Simulation summary

When a (100)-oriented surface of Sc2OsTl in Fm-3m, No. 225 is calculated with r2SCAN+rVV10, the surface energy is 1.39 J/m².

We ran DFT-r2SCAN on a H_i center in Ca5Pd2Sb in I4/mcm, No. 140 and found that its binding energy of a single interstitial H atom is 0.97 eV, its relaxation volume of one H interstitial is -3.9 Å^3 and its change in total cell magnetisation on addition of one hydrogen atom is 0.00 μ_B.

We ran DFT-r2SCAN on BaSrY2Pd4 in Pmm2, No. 25 and found that its volume is 25.9 Å³/atom.

When PbSi2O6 in P-31m, No. 162 is calculated with DFT-HSE06, the calculated E_g is 2.74 eV.

When thorium nitride fluoride (ThNF) in R-3m, No. 166 is calculated with r2SCAN+D4, the E_form is -3.18 eV atom⁻¹.

We ran PBEsol on Ru: the Ru(0001) surface with 1 C and 1 O added, structure 673d98 and found that its energy relative to the starting structure is -1.07 eV.

When CsYSe2 in P6_3/mmc, No. 194 is calculated with DFT-HSE06, the calculated E_g is 2.70 eV.

We ran r2SCAN+rVV10 on the (0001) surface of BiSCl in R-3m and found that its surface energy is 0.18 J/m².